Calculated properties

formula	symmetry	case	method	average distance between the defect N atom and 4 neighboring Y atoms [Å]	average distance between the defect F atom and 2 neighboring Y atoms [Å]
cubic Y2O3	Ia-3	F on O's site next to N on O's site, charge 0, C1 symmetry	PBEsol at r2SCAN's lattice	2.241	2.342